1. ReW3 in No. 71, (010) slab, t_film = 8.9 Å: r²SCAN density of states within about 0.2 eV of the Fermi level 0.868 states/eV per atom